Calculated properties

Q: What does Stillinger-Weber (force field) give for ordered ZnS₀.₅Se₀.₅ in R3m, no. 160?
A: The cell volume per atom is 21.4 Å³/atom.

Task: estimate the PBE result for CrZn2Te3 in Imm2 (at 3 GPa).
Answer: cell volume per atom 28.1 Å³/atom